* cubic SrTiO3 in Pm-3m, Pm_{Sr}, at the allowed chemical potentials that minimize its formation energy: r²SCAN with HSE06 band edges (remark: further charges may be stable; The perfect crystal gains by a distortion that a defect or a carrier set off in another calculation, so it is probably unstable at 0 K, and these numbers are for the undistorted form) formation energy in the +1 charge state with the Fermi level at the valence band maximum -3.39 eV, formation energy in the 0 charge state with the Fermi level at the valence band maximum -0.06 eV
* AgCu2PS4 in I-42m, Va_{S}: DD-RSH-CAM transition level (0/2−) above Ev 2.38 eV, transition level (0/2−) below Ec 0.56 eV
* Pd2CrO6 in P-1: r²SCAN+rVV10 E_exf 24.2 meV/Å², exfoliation energy 63 meV per atom, exfoliation energy from a more stable stacking 24.5 meV/Å², ionisation energy I of the free-standing layer 7.81 eV
* Sr2V0.5Ti0.5O4 in I4/mmm, disordered solid solution: r²SCAN+U mean abs. μ_spin in V spheres 0.77 μB
* HfTiO4 in P2/c, Nb_{Hf}: r²SCAN with HSE06 band edges (remark: further charges may be stable) zero-phonon transition energy for hole capture by the q = 0 defect 3.38 eV, lattice relaxation energy for hole capture by the 0 charge state 0.76 eV, average phonon energy for hole capture in charge state 0 77 meV, HR factor S, lower limit (h⁺ capture, charge state 0) 9.9, classical nonradiative hole-trapping barrier (defect charge 0 before capture) 2.27 eV, peak emission energy Eem for hole capture at charge 0 (if radiative) 2.62 eV
* Nd3CuSnS7 in P63, (10-10) surface, ending in half a plane of Cu over S: r2SCAN surface energy σ 0.68 J/m^2
* NdGa3(BO3)4 in R32, N on O's site, site 9e at 0.59 0 0.5, in the growth that favours it most: r²SCAN with HSE06 band edges (remark: further charges may be stable) formation energy for EF in the middle of the band gap 1.66 eV
* Ag2HgSnS4(010) surface in Pmn21, terminated by Ag2S2 over S, from the bulk band edges: HSE06 EA 5.00 eV
* HfOS in P213, Hf_{i}: r²SCAN with HSE06 band edges (remark: further charges may be stable) number of unpaired electrons in the +4 charge state 0.00, number of unpaired electrons in the +3 charge state 1, number of unpaired electrons in the +2 charge state 0.00, number of unpaired electrons in the +1 charge state 1, number of unpaired electrons in the 0 charge state 0.00, number of unpaired electrons in the -3 charge state 3
* Sc0.25Gd0.75AlO3 in Pnma, disordered solid solution: r2SCAN E_mix 23.8 meV per atom, ΔH_mix/[x(1 − x)] 0.634 eV per shared site, net spin moment ms 0.00 μ_B/atom, calculated density 6.68 g/cc, excess volume relative to Vegard's law 0.6 %
* Sn2O(SO4) in P-421c, Cu_{i}, at the allowed chemical potentials that minimize its formation energy: r²SCAN with HSE06 band edges (remark: further charges may be stable) formation energy in the +2 charge state with the Fermi level at the valence band maximum -1.32 eV, formation energy in the +1 charge state with the Fermi level at the valence band maximum -0.27 eV, formation energy in the 0 charge state with the Fermi level at the valence band maximum 3.05 eV, formation energy in the -1 charge state with the Fermi level at the valence band maximum 5.71 eV
* Cu0.25Ag0.75GaSe2 in I-42d, random alloy: HSE06 calculated band-gap energy 1.33 eV